Relaxed structures from a DFT study of interstitial O near the interface of SiO2 on Si(001)

They can include metastable forms and reference structures, such as a clean host or a free molecule. Learned potentials proposed many of the starting structures, and made any amorphous part.

A periodic cell (H6O87Si166, charge +1, net moment 1 μB), relaxed in r2SCAN:
259
Lattice="12.1738 0 0 0 12.1738 0 -0.3008 0.1299 29.8115" pbc="T T T"
O 0.972 8.33 0.009
O 5.982 6.066 0.11
Si 9.371 11.25 0.103
O 3.823 1.396 0.219
Si 2.469 8.95 0.397
Si 2.272 0.932 0.529
O 10.425 10.085 0.476
Si 4.495 5.547 0.638
Si 11.732 7.677 0.628
Si 7.124 10.568 0.622
Si 5.304 1.928 0.693
Si 11.913 3.913 0.726
Si 7.471 6.618 0.671
Si 9.565 3.284 0.889
O 9.892 0.301 1.011
Si 2.333 10.986 1.685
Si 3.527 7.34 1.828
Si 6.125 0.08 1.923
Si 1.121 2.44 1.949
Si 7.21 8.592 1.931
Si 10.912 9.434 1.923
Si 8.422 4.965 2.037
Si 12.11 5.869 1.989
Si 4.832 3.736 2.082
Si 9.67 1.392 2.213
Si 4.184 11.563 3.143
Si 5.334 8.01 3.239
Si 0.523 10.416 3.16
Si 2.927 3.139 3.315
Si 1.773 6.642 3.258
Si 9.046 9.092 3.329
Si 7.813 0.688 3.432
Si 11.588 1.784 3.447
Si 6.654 4.284 3.416
Si 10.255 5.554 3.388
Si 1.133 8.552 4.548
Si 3.556 1.219 4.568
Si 5.998 6.18 4.648
Si 4.76 9.806 4.631
Si 10.883 3.678 4.699
Si 2.368 4.916 4.728
Si 8.451 10.962 4.673
Si -0.04 12.111 4.723
Si 7.215 2.478 4.793
Si 9.657 7.344 4.762
Si 1.786 0.609 6.019
Si 5.339 1.837 6.024
Si 4.207 5.528 6.041
Si 11.527 7.972 6.019
Si 2.938 9.159 5.974
Si 6.601 10.371 6.012
Si 10.268 11.559 6.047
Si 9.071 3.073 6.083
Si 0.526 4.307 6.051
Si 7.807 6.737 6.062
Si 9.676 1.23 7.404
Si 1.148 2.454 7.372
Si 4.781 3.676 7.389
Si 8.432 4.904 7.418
Si -0.071 6.138 7.396
Si 3.571 7.355 7.382
Si 7.209 8.562 7.413
Si 10.885 9.758 7.42
Si 2.365 10.967 7.386
Si 5.992 12.197 7.383
Si 7.826 0.641 8.737
Si 11.499 1.859 8.747
Si 2.961 3.078 8.744
Si 1.758 6.727 8.75
Si 6.605 4.274 8.762
Si 10.274 5.523 8.752
Si 5.393 7.94 8.77
Si 9.046 9.149 8.773
Si 0.534 10.396 8.76
Si 4.176 11.576 8.751
Si -0.071 0.054 10.12
Si 3.566 1.246 10.099
Si 7.236 2.461 10.119
Si 10.9 3.693 10.109
Si 2.373 4.899 10.114
Si 5.989 6.095 10.135
Si 9.638 7.309 10.134
Si 1.127 8.55 10.094
Si 4.789 9.768 10.121
Si 8.439 11.001 10.103
Si 2.949 9.139 11.448
Si 1.746 0.662 11.486
Si 5.395 1.848 11.451
Si 9.067 3.104 11.469
Si 0.57 4.278 11.476
Si 4.174 5.494 11.522
Si 7.819 6.682 11.511
Si 11.48 7.929 11.459
Si 6.613 10.402 11.466
Si 10.259 11.633 11.459
Si 9.682 1.3 12.829
Si -0.033 6.105 12.808
Si 7.19 8.553 12.788
Si 10.832 9.772 12.766
Si 2.335 10.964 12.773
Si 6 12.228 12.835
Si 1.188 2.484 12.896
Si 4.808 3.638 12.855
Si 8.449 4.866 12.917
Si 3.535 7.346 12.854
Si 8.991 9.206 14.128
Si 0.495 10.33 14.096
Si 4.141 11.554 14.138
Si 7.831 0.752 14.172
Si 11.497 1.909 14.219
Si 10.359 5.516 14.193
Si 5.377 7.983 14.172
Si 3.05 3.011 14.291
Si 6.587 4.226 14.279
Si 1.738 6.693 14.256
Si 9.722 7.408 15.437
Si 8.366 11.069 15.449
Si -0.099 12.16 15.426
Si 5.98 6.161 15.482
Si 3.595 1.103 15.634
Si 10.927 3.72 15.644
Si 2.51 4.89 15.606
Si 1.049 8.545 15.553
Si 4.774 9.785 15.556
Si 7.155 2.4 15.758
Si 7.941 6.6 16.662
Si 10.28 11.447 16.733
Si 1.779 0.104 16.816
Si 2.827 9.347 16.831
Si 6.435 10.934 16.799
Si 8.896 3.565 16.902
Si 0.686 4.331 16.94
Si 11.252 8.468 16.904
Si 5.541 1.063 17.009
Si 4.315 5.574 17.014
O 8.303 5.079 17.14
O 10.74 9.965 17.261
O 2.32 10.818 17.323
O 0.413 5.791 17.611
H 4.805 4.339 17.697
H 10.035 0.158 17.903
O 7.829 7.637 17.911
O 1.271 0.767 18.211
O 1.024 3.352 18.202
O 3.056 8.404 18.156
O 6.875 10.165 18.192
O 9.241 3.119 18.439
O 11.351 7.851 18.41
Si 4.13 7.284 18.664
Si 7.009 8.678 18.833
Si 11.731 6.354 18.86
O 10.397 5.475 19.021
O 5.516 8.081 18.972
Si 1.581 2.1 19.057
Si 4.605 1.376 19.207
O 3.192 2.216 19.237
Si 9.675 4.158 19.619
O 4.32 12.043 19.782
O 3.721 6.61 20.086
O 5.618 2.16 20.199
O 0.458 6.358 20.186
O 7.827 8.804 20.215
O 8.4 4.653 20.448
O 0.783 1.971 20.458
O 10.76 3.411 20.515
H 2.149 10.989 20.587
O 6.062 5.721 20.823
Si 3.478 11.403 21.037
O 10.582 0.857 21.13
O 7.995 1.471 21.067
O 8.695 11.138 21.123
Si 11.529 2.181 21.19
Si 4.671 6.346 21.383
Si 6.552 2.038 21.517
Si 7.266 4.934 21.543
Si 8.121 9.684 21.544
Si 9.096 0.433 21.641
O 1.828 8.022 21.625
Si 0.573 6.941 21.677
O 4.259 10.15 21.677
O 6.742 3.518 22.14
O 11.384 7.702 22.067
O 3.331 0.372 22.182
O 5.019 7.705 22.174
O 3.986 5.24 22.342
O 6.738 9.773 22.356
O 9.228 9.033 22.507
O 5.855 1.071 22.627
Si 5.226 9.249 22.588
O 11.769 2.622 22.728
O 0.823 5.705 22.673
O 7.785 5.852 22.776
H 1.408 9.359 22.922
O 1.897 8.525 23.002
Si 4.328 1.135 23.196
O 3.896 2.683 23.175
O 9.972 4.565 23.193
Si 10.415 8.244 23.232
O 9.014 0.522 23.257
Si 3.872 4.228 23.595
Si 10.989 3.492 23.849
Si 8.969 5.651 23.858
O 9.777 7.029 24.095
Si 1.077 5.289 24.21
O 11.3 9.163 24.245
O 4.967 9.423 24.189
O 2.456 4.484 24.321
O 11.279 0.223 24.468
Si 9.827 0.923 24.585
O 4.228 0.434 24.662
O 10.075 2.511 24.747
O -0.098 4.297 24.731
O 5.04 4.498 24.694
O 1.676 11.976 24.961
O 1.105 6.617 25.102
O 4.805 7.041 25.126
O 8.404 5.12 25.268
Si 5.424 8.499 25.441
O 7.052 8.487 25.601
Si 0.203 12.158 25.615
Si 3.075 12.269 25.746
O 9.037 0.435 25.885
Si 4.944 5.615 25.862
Si 11.17 9.381 25.86
O 9.574 9.424 26.094
O -0.258 10.757 26.326
Si 1.102 7.372 26.52
O 2.24 8.524 26.507
O 0.306 1.325 26.562
Si 8.058 9.258 26.616
O 2.901 1.395 26.71
Si 7.753 5.069 26.736
O 11.848 8.14 26.669
O 3.301 11.005 26.724
O 3.672 5.271 26.781
O 6.282 5.736 26.752
O 7.439 10.742 26.827
O 4.808 8.966 26.872
O 7.467 3.543 27.173
Si 3.316 9.477 27.245
Si 8.265 12.087 27.18
Si 1.556 1.936 27.441
O 1.748 3.556 27.61
O 1.388 6.226 27.654
O 7.262 1.026 27.768
Si 2.476 5.012 27.823
O 8.733 5.863 27.764
O 8.166 8.463 28.021
Si 7.288 2.514 28.395
O 9.324 11.726 28.351
Si 8.739 7.145 28.784
O 3.021 9.385 28.841
O 1.28 1.219 28.875
H -0.154 4.28 29.131
O 5.897 2.622 29.241
H 6.028 10.481 29.196
O 8.562 2.793 29.345
O 3.168 5.129 29.29
O 10.269 7.417 29.323

A periodic cell (H6O87Si166, charge -1, net moment 1 μB), relaxed in r2SCAN:
259
Lattice="12.1738 0 0 0 12.1738 0 -0.3008 0.1299 29.8115" pbc="T T T"
O 0.964 8.338 0.003
O 5.967 6.081 0.105
Si 9.355 11.262 0.112
O 3.81 1.4 0.217
Si 2.462 8.96 0.4
Si 2.259 0.933 0.539
O 10.408 10.094 0.474
Si 4.479 5.56 0.639
Si 11.726 7.687 0.632
Si 7.109 10.579 0.626
Si 5.291 1.934 0.694
Si 11.901 3.921 0.728
Si 7.458 6.624 0.668
Si 9.553 3.291 0.892
O 9.877 0.304 1.031
Si 2.317 10.992 1.68
Si 3.511 7.35 1.823
Si 6.108 0.092 1.924
Si 1.107 2.445 1.945
Si 7.197 8.599 1.926
Si 10.899 9.442 1.921
Si 8.405 4.974 2.034
Si 12.094 5.879 1.984
Si 4.817 3.746 2.07
Si 9.654 1.407 2.224
Si 4.164 11.576 3.147
Si 5.317 8.024 3.238
Si 0.503 10.433 3.161
Si 2.909 3.155 3.313
Si 1.755 6.656 3.26
Si 9.028 9.109 3.328
Si 7.793 0.705 3.437
Si 6.634 4.299 3.412
Si 10.236 5.57 3.386
Si 11.573 1.801 3.452
Si 1.108 8.565 4.543
Si 3.53 1.236 4.562
Si 5.978 6.194 4.642
Si 4.738 9.819 4.628
Si 10.861 3.696 4.697
Si 2.35 4.932 4.722
Si 8.426 10.976 4.671
Si 12.109 12.125 4.723
Si 7.189 2.498 4.792
Si 9.635 7.359 4.759
Si 1.761 0.628 6.019
Si 5.313 1.855 6.022
Si 0.503 4.327 6.049
Si 4.184 5.548 6.04
Si 11.502 7.991 6.02
Si 2.912 9.175 5.973
Si 6.576 10.386 6.013
Si 10.242 11.576 6.049
Si 9.047 3.091 6.083
Si 7.782 6.753 6.061
Si 5.964 0.042 7.379
Si 9.645 1.247 7.404
Si 1.12 2.474 7.37
Si 4.753 3.696 7.385
Si 8.406 4.921 7.419
Si 12.076 6.156 7.393
Si 3.543 7.372 7.38
Si 7.18 8.576 7.411
Si 10.855 9.776 7.422
Si 2.336 10.984 7.382
Si 7.794 0.661 8.741
Si 11.469 1.881 8.747
Si 2.93 3.101 8.742
Si 1.725 6.75 8.749
Si 4.149 11.598 8.747
Si 6.574 4.292 8.764
Si 10.245 5.545 8.755
Si 5.361 7.957 8.772
Si 9.014 9.164 8.774
Si 0.506 10.418 8.761
Si -0.1 0.079 10.121
Si 3.533 1.269 10.094
Si 7.197 2.48 10.126
Si 10.865 3.713 10.113
Si 2.336 4.921 10.113
Si 5.954 6.111 10.141
Si 9.605 7.328 10.142
Si 1.094 8.572 10.096
Si 4.757 9.791 10.114
Si 8.401 11.015 10.104
Si 2.919 9.173 11.441
Si 1.719 0.693 11.49
Si 5.35 1.874 11.461
Si 9.028 3.126 11.476
Si 0.534 4.299 11.48
Si 4.127 5.518 11.524
Si 7.782 6.698 11.518
Si 11.448 7.951 11.463
Si 6.574 10.417 11.47
Si 10.227 11.648 11.45
Si 5.952 0.071 12.837
Si 9.641 1.31 12.82
Si -0.079 6.122 12.815
Si 3.498 7.381 12.846
Si 7.154 8.569 12.799
Si 10.807 9.799 12.77
Si 2.303 10.994 12.776
Si 1.149 2.508 12.908
Si 4.735 3.664 12.87
Si 8.406 4.885 12.934
Si 8.967 9.228 14.117
Si 0.471 10.365 14.101
Si 7.785 0.773 14.16
Si 11.454 1.908 14.21
Si 10.324 5.518 14.207
Si 1.696 6.738 14.237
Si 5.332 7.999 14.177
Si 4.097 11.589 14.157
Si 2.977 3.059 14.345
Si 6.516 4.253 14.279
Si 9.704 7.435 15.427
Si 8.335 11.092 15.436
Si -0.135 12.181 15.448
Si 5.928 6.186 15.509
Si 1.031 8.579 15.549
Si 10.844 3.683 15.628
Si 2.472 4.994 15.595
Si 4.74 9.805 15.563
Si 3.528 1.127 15.668
Si 7.069 2.411 15.734
Si 7.922 6.635 16.636
Si 10.239 11.454 16.736
Si 2.803 9.362 16.841
Si 6.413 10.949 16.783
Si 1.728 0.119 16.865
Si 8.774 3.542 16.909
Si 11.245 8.478 16.883
Si 5.496 1.058 17.006
O 8.319 5.118 17.05
Si 4.249 5.596 17.044
O 10.697 9.966 17.248
O 2.284 10.826 17.341
Si 0.08 4.028 17.506
H 4.719 4.345 17.709
O 0.303 5.64 17.698
H 9.989 0.155 17.91
O 1.483 3.291 17.949
O 7.827 7.671 17.89
O 3.042 8.433 18.184
O 6.875 10.194 18.179
O 1.238 0.738 18.29
O 11.432 7.879 18.378
O 8.895 3.108 18.453
O 11.238 3.499 18.607
Si 4.128 7.32 18.689
Si 7.015 8.706 18.815
Si 11.691 6.384 18.927
O 5.519 8.114 18.953
Si 1.64 2.103 19.06
Si 4.661 1.292 19.252
O 10.304 5.668 19.264
O 3.23 2.066 19.39
Si 9.818 4.073 19.512
O 4.446 11.941 19.825
O 5.69 2.09 20.206
O 0.524 6.442 20.186
O 3.746 6.745 20.179
O 7.817 8.833 20.206
O 8.417 4.625 20.31
O 0.748 2.174 20.411
H 2.192 11.027 20.585
O 10.439 3.343 20.842
O 6.11 5.719 20.779
O 8.064 1.423 21.072
O 8.789 11.119 21.133
Si 3.531 11.365 21.06
O 10.697 0.804 21.182
Si 11.511 2.232 21.226
H 2.459 8.029 21.244
Si 7.369 4.91 21.432
Si 4.769 6.348 21.402
Si 6.641 2.029 21.514
Si 8.145 9.696 21.535
Si 9.188 0.42 21.647
Si 0.593 6.946 21.709
O 4.216 10.044 21.7
O 1.78 8.022 21.925
O 6.799 3.524 22.098
O 11.365 7.64 22.099
O 3.439 0.333 22.208
O 5.14 7.681 22.235
O 4.057 5.236 22.333
O 6.75 9.849 22.333
O 9.202 8.992 22.512
O 0.801 5.638 22.647
Si 5.278 9.245 22.605
O 5.941 1.094 22.665
O 7.857 5.824 22.705
O 11.861 2.613 22.777
Si 4.412 1.136 23.212
O 3.944 2.676 23.183
Si 10.402 8.221 23.238
O 9.062 0.519 23.268
O 10.049 4.583 23.284
Si 3.93 4.225 23.584
Si 8.979 5.644 23.846
Si 11.064 3.489 23.883
O 9.745 7.041 24.139
Si 1.117 5.281 24.182
O 11.279 9.162 24.237
O 5.012 9.427 24.206
O 2.514 4.506 24.3
O 11.314 0.199 24.473
Si 9.875 0.922 24.59
O 4.288 0.453 24.691
O 5.085 4.503 24.698
O 10.144 2.501 24.779
O -0.017 4.286 24.781
O 1.169 6.657 25.023
O 1.727 11.988 24.96
O 4.814 7.048 25.144
O 8.354 5.125 25.246
Si 5.451 8.498 25.46
O 7.079 8.485 25.618
Si 0.249 12.141 25.605
Si 11.194 9.377 25.844
Si 3.118 12.277 25.753
O 9.072 0.438 25.89
Si 4.959 5.614 25.867
O 9.606 9.437 26.139
O -0.205 10.737 26.317
Si 1.133 7.369 26.466
O 2.274 8.52 26.502
O 0.335 1.307 26.558
O 11.878 8.124 26.634
Si 8.082 9.267 26.629
O 2.931 1.391 26.733
Si 7.75 5.084 26.728
O 3.335 11.006 26.728
O 3.688 5.243 26.776
O 6.279 5.752 26.78
O 7.457 10.752 26.822
O 4.832 8.967 26.89
O 7.466 3.561 27.181
Si 8.278 12.102 27.173
Si 3.336 9.479 27.251
Si 1.572 1.923 27.447
O 1.758 3.543 27.618
O 1.392 6.206 27.588
O 7.262 1.041 27.743
O 8.739 5.882 27.747
Si 2.481 5.002 27.808
O 8.162 8.48 28.039
Si 7.28 2.52 28.391
O 9.318 11.752 28.365
Si 8.736 7.151 28.785
O 3.02 9.39 28.842
O 1.275 1.211 28.879
H -0.171 4.293 29.132
O 5.887 2.617 29.234
H 6.019 10.498 29.195
O 8.552 2.789 29.349
O 3.152 5.154 29.28
O 10.264 7.425 29.323

A periodic cell (H6O87Si166, charge -1, net moment 1 μB), relaxed in r2SCAN:
259
Lattice="12.1738 0 0 0 12.1738 0 -0.3008 0.1299 29.8115" pbc="T T T"
O 0.965 8.323 0.008
O 5.969 6.07 0.113
Si 9.364 11.253 0.104
O 3.811 1.389 0.219
Si 2.465 8.938 0.407
O 10.427 10.097 0.477
Si 2.262 0.922 0.552
Si 4.479 5.549 0.641
Si 11.724 7.678 0.636
Si 7.121 10.566 0.63
Si 5.29 1.922 0.703
Si 11.911 3.911 0.735
Si 7.456 6.617 0.685
Si 9.562 3.286 0.896
O 9.88 0.31 1.005
Si 2.331 10.977 1.682
Si 3.52 7.337 1.833
Si 6.12 0.081 1.926
Si 7.205 8.592 1.939
Si 10.911 9.438 1.923
Si 1.121 2.439 1.956
Si 8.417 4.967 2.042
Si 12.104 5.871 1.987
Si 4.825 3.737 2.075
Si 9.668 1.396 2.217
Si 4.18 11.562 3.15
Si 5.328 8.014 3.247
Si 0.522 10.418 3.165
Si 2.924 3.145 3.322
Si 1.767 6.643 3.267
Si 9.045 9.1 3.332
Si 7.811 0.693 3.434
Si 6.646 4.288 3.416
Si 10.252 5.559 3.391
Si 11.586 1.786 3.451
Si 1.131 8.554 4.549
Si 3.554 1.224 4.566
Si 6.001 6.186 4.648
Si 4.758 9.81 4.635
Si 10.884 3.684 4.697
Si 2.373 4.923 4.73
Si 8.449 10.968 4.672
Si -0.038 12.114 4.723
Si 7.214 2.486 4.791
Si 9.661 7.351 4.763
Si 1.788 0.616 6.021
Si 5.341 1.842 6.024
Si 4.21 5.538 6.046
Si 11.529 7.979 6.026
Si 2.936 9.165 5.979
Si 6.603 10.377 6.016
Si 10.271 11.564 6.047
Si 9.073 3.081 6.081
Si 0.529 4.313 6.052
Si 7.81 6.746 6.064
Si 5.997 0.031 7.383
Si 9.683 1.238 7.398
Si 1.156 2.463 7.373
Si 4.79 3.685 7.386
Si 8.441 4.913 7.416
Si -0.063 6.144 7.397
Si 3.577 7.365 7.386
Si 7.217 8.572 7.416
Si 10.887 9.766 7.422
Si 2.366 10.976 7.386
Si 7.838 0.648 8.733
Si 11.506 1.87 8.746
Si 2.971 3.088 8.744
Si 6.615 4.282 8.762
Si 10.28 5.532 8.755
Si 1.764 6.737 8.754
Si 5.4 7.953 8.774
Si 9.053 9.16 8.782
Si 0.537 10.407 8.761
Si 4.181 11.588 8.75
Si -0.064 0.069 10.121
Si 3.577 1.259 10.101
Si 7.255 2.467 10.114
Si 10.911 3.703 10.113
Si 2.388 4.909 10.116
Si 6.003 6.106 10.135
Si 9.65 7.318 10.14
Si 1.133 8.563 10.095
Si 4.8 9.786 10.12
Si 8.452 11.018 10.112
Si 5.418 1.855 11.447
Si 2.96 9.159 11.44
Si 1.755 0.677 11.488
Si 9.078 3.112 11.476
Si 0.583 4.287 11.476
Si 4.189 5.505 11.522
Si 7.829 6.693 11.515
Si 11.491 7.94 11.464
Si 6.623 10.421 11.47
Si 10.274 11.655 11.472
Si 4.843 3.647 12.846
Si -0.015 6.114 12.812
Si 3.548 7.368 12.842
Si 7.201 8.572 12.786
Si 10.848 9.789 12.77
Si 2.346 10.979 12.774
Si 6.021 0.073 12.851
Si 9.7 1.323 12.856
Si 1.195 2.495 12.903
Si 8.462 4.877 12.923
Si 9.001 9.231 14.115
Si 0.518 10.336 14.098
Si 4.152 11.574 14.14
Si 7.848 0.778 14.205
Si 10.376 5.517 14.186
Si 1.767 6.707 14.241
Si 5.383 8.004 14.158
Si 11.51 1.952 14.258
Si 3.084 3.009 14.264
Si 6.604 4.238 14.293
Si 9.745 7.427 15.395
Si -0.092 12.166 15.424
Si 6.004 6.196 15.474
Si 8.382 11.079 15.47
Si 3.6 1.119 15.642
Si 2.565 4.89 15.558
Si 1.078 8.548 15.563
Si 4.788 9.804 15.552
Si 10.953 3.779 15.702
Si 7.194 2.436 15.802
Si 7.966 6.662 16.623
Si 10.307 11.426 16.748
Si 1.777 0.113 16.819
Si 2.854 9.362 16.832
Si 6.433 10.967 16.798
Si 0.765 4.397 16.923
Si 11.268 8.444 16.872
Si 5.543 1.087 17.023
Si 8.921 3.634 16.991
Si 4.342 5.581 16.993
O 8.288 5.147 17.122
O 10.77 9.942 17.269
O 2.339 10.832 17.328
O 0.778 5.902 17.582
H 4.848 4.354 17.68
O 7.866 7.773 17.809
H 10.071 0.133 17.922
O 1.087 3.364 18.139
O 1.239 0.769 18.206
O 3.114 8.434 18.172
O 6.82 10.219 18.217
O 11.355 7.754 18.34
O 9.161 3.231 18.527
O 10.788 5.097 18.524
Si 11.854 6.269 18.739
Si 4.174 7.287 18.652
Si 7.037 8.719 18.809
Si 1.548 2.114 19.041
O 5.577 8.042 18.968
Si 4.57 1.353 19.229
O 3.159 2.186 19.246
Si 9.653 4.395 19.67
O 4.292 12.022 19.818
O 9.405 6 20.041
O 3.749 6.682 20.122
O 5.539 2.156 20.24
O 0.403 6.302 20.167
O 7.849 8.856 20.187
O 0.725 2.028 20.424
O 10.79 3.604 20.55
O 8.281 4.13 20.644
H 2.128 10.922 20.56
O 6.082 5.636 20.821
Si 3.433 11.356 21.049
O 10.5 0.999 21.075
O 7.866 1.41 21.114
H 2.444 7.843 21.068
O 8.754 11.158 21.129
Si 11.472 2.315 21.154
Si 4.732 6.313 21.387
Si 8.146 9.714 21.523
Si 9.07 0.483 21.632
Si 6.449 2.002 21.571
Si 7.213 4.771 21.61
Si 0.539 6.905 21.648
O 1.763 7.959 21.74
O 4.226 10.089 21.674
O 11.375 7.676 22.086
O 3.241 0.298 22.216
O 5.09 7.677 22.175
O 6.518 3.451 22.294
O 3.996 5.224 22.333
O 6.742 9.812 22.318
O 9.216 9.043 22.507
O 5.753 0.981 22.637
O 0.761 5.637 22.637
Si 5.256 9.237 22.567
O 11.757 2.625 22.73
O 7.726 5.746 22.813
Si 4.24 1.086 23.21
O 3.814 2.642 23.193
O 9.98 4.564 23.238
Si 10.395 8.228 23.217
O 9.022 0.56 23.256
Si 3.867 4.199 23.579
Si 11.004 3.492 23.865
Si 8.944 5.63 23.861
O 9.709 7.035 24.081
Si 1.067 5.288 24.172
O 4.984 9.393 24.171
O 2.463 4.516 24.308
O 11.264 9.139 24.254
O 11.259 0.201 24.493
Si 9.824 0.934 24.59
O 4.183 0.408 24.69
O 5.029 4.462 24.691
O 10.105 2.51 24.787
O -0.076 4.29 24.755
O 1.109 6.656 25.024
O 1.65 11.954 25
O 4.793 7.014 25.123
O 8.413 5.114 25.297
Si 5.418 8.472 25.432
O 7.043 8.466 25.612
Si 0.176 12.132 25.641
Si 3.044 12.245 25.78
O 9.009 0.439 25.88
Si 4.935 5.582 25.852
Si 11.151 9.356 25.857
O 9.56 9.404 26.127
O 11.889 10.729 26.348
Si 1.092 7.355 26.474
O 2.233 8.505 26.505
O 0.279 1.299 26.593
Si 8.041 9.245 26.629
O 2.878 1.371 26.747
Si 7.744 5.06 26.748
O 6.268 5.717 26.749
O 11.839 8.111 26.658
O 3.672 5.231 26.783
O 7.426 10.733 26.829
O 3.286 10.985 26.759
O 4.796 8.946 26.858
O 7.457 3.533 27.187
Si 8.252 12.081 27.177
Si 3.307 9.45 27.252
Si 1.53 1.914 27.468
O 1.735 3.533 27.631
O 1.37 6.189 27.589
O 7.25 1.016 27.779
Si 2.464 4.992 27.814
O 8.709 5.856 27.791
O 8.133 8.456 28.039
O 9.313 11.723 28.349
Si 7.277 2.504 28.407
Si 8.721 7.144 28.803
O 3.025 9.344 28.848
O 1.253 1.204 28.903
H -0.163 4.282 29.138
O 5.885 2.615 29.247
H 6.025 10.479 29.204
O 3.143 5.151 29.284
O 10.253 7.423 29.331
O 8.551 2.787 29.357
